Calculated properties

Lu2HgS4 (space group #227) | r2SCAN | average Bader volume of Lu 13.7 Å3 | average Bader volume of Hg 25.6 Å3 | average Bader volume of S 29.3 Å3
BaRhIrB2 (space group #119) | r2SCAN | average Bader volume of Ba 26.4 Å3 | average Bader volume of Rh 17.4 Å3 | average Bader volume of Ir 20.2 Å3 | average Bader volume of B 12.1 Å3
Y2Cu3Ga4Al (space group P-4m2) | r2SCAN | average Bader volume of Y 15.9 Å3 | average Bader volume of Cu 16.8 Å3 | average Bader volume of Ga 19.7 Å3 | average Bader volume of Al 10.5 Å3
CsRhUSe3 (space group #63) | r2SCAN+rVV10 | average Bader volume of Cs 35.0 Å3 | average Bader volume of Rh 19.7 Å3 | average Bader volume of U 19.3 Å3 | average Bader volume of Se 30.2 Å3
Li3TiF6 (space group #15) | r2SCAN+U | average Bader volume of Li 3.0 Å3 | average Bader volume of Ti 8.0 Å3 | average Bader volume of F 14.5 Å3
Sr3SbAs2 (space group #189) | r2SCAN+rVV10 | average Bader volume of Sr 21.4 Å3 | average Bader volume of Sb 48.8 Å3 | average Bader volume of As 41.7 Å3
Er2CrS4 (space group #29) | r2SCAN | average Bader volume of Er 14.7 Å3 | average Bader volume of Cr 11.9 Å3 | average Bader volume of S 26.0 Å3
BaMo2O4(PO4)2 (space group #14) | r2SCAN | average Bader volume of Ba 24.3 Å3 | average Bader volume of Mo 9.0 Å3 | average Bader volume of P 2.8 Å3 | average Bader volume of O 15.0 Å3
Fr3RbTe2 (space group #115) | r2SCAN+rVV10 | average Bader volume of Fr 48.5 Å3 | average Bader volume of Rb 34.1 Å3 | average Bader volume of Te 66.7 Å3
MnCu5Zn6 (space group Immm) | r2SCAN | average Bader volume of Mn 12.2 Å3 | average Bader volume of Cu 12.9 Å3 | average Bader volume of Zn 12.7 Å3
Fe4IrGa (space group #123) | r2SCAN | average Bader volume of Fe 11.2 Å3 | average Bader volume of Ir 18.1 Å3 | average Bader volume of Ga 12.8 Å3
PrTbYb2S6 (space group #11) | r2SCAN+rVV10 | average Bader volume of Pr 19.1 Å3 | average Bader volume of Tb 16.0 Å3 | average Bader volume of Yb 14.4 Å3 | average Bader volume of S 27.9 Å3
Zn2Ga5 (space group #15) | r2SCAN | average Bader volume of Zn 15.7 Å3 | average Bader volume of Ga 17.7 Å3
CoPtP (space group P4/nmm) | r2SCAN | average Bader volume of Co 9.4 Å3 | average Bader volume of Pt 16.4 Å3 | average Bader volume of P 11.8 Å3
Sr3Ag7Al2 (space group #166) | r2SCAN | average Bader volume of Sr 20.2 Å3 | average Bader volume of Ag 25.5 Å3 | average Bader volume of Al 13.9 Å3
KTi(SO4)2·H2O (space group P21/m) | r2SCAN+U | average Bader volume of K 19.1 Å3 | average Bader volume of Ti 8.2 Å3 | average Bader volume of H 1.8 Å3 | average Bader volume of S 3.5 Å3 | average Bader volume of O 15.5 Å3
Y2Rh3Al9 (space group C2/c) | r2SCAN | average Bader volume of Y 15.4 Å3 | average Bader volume of Rh 34.1 Å3 | average Bader volume of Al 11.0 Å3
C20H16F8I4O4 (space group P-1) | r2SCAN+rVV10 | average Bader volume of C 8.1 Å3 | average Bader volume of H 6.7 Å3 | average Bader volume of O 12.7 Å3 | average Bader volume of I 44.1 Å3 | average Bader volume of F 15.5 Å3
C6H5ClN4 (space group #14) | r2SCAN+rVV10 | average Bader volume of C 8.3 Å3 | average Bader volume of H 6.2 Å3 | average Bader volume of N 13.7 Å3 | average Bader volume of Cl 28.2 Å3
Pd12CuAg3 (space group P4/mmm) | r2SCAN | average Bader volume of Pd 15.5 Å3 | average Bader volume of Cu 11.2 Å3 | average Bader volume of Ag 14.8 Å3
Sc3RuGa3Si2 (space group #189) | r2SCAN | average Bader volume of Sc 11.3 Å3 | average Bader volume of Ru 21.9 Å3 | average Bader volume of Ga 16.3 Å3 | average Bader volume of Si 23.7 Å3
Y3Mg4Au4 (space group #71) | r2SCAN | average Bader volume of Y 17.1 Å3 | average Bader volume of Mg 7.5 Å3 | average Bader volume of Au 41.0 Å3
Ca4AgAuN (space group #63) | r2SCAN | average Bader volume of Ca 15.1 Å3 | average Bader volume of Ag 45.9 Å3 | average Bader volume of Au 46.8 Å3 | average Bader volume of N 19.1 Å3
K3NaHf2O6 (space group #12) | r2SCAN | average Bader volume of K 17.3 Å3 | average Bader volume of Na 7.9 Å3 | average Bader volume of Hf 10.3 Å3 | average Bader volume of O 15.3 Å3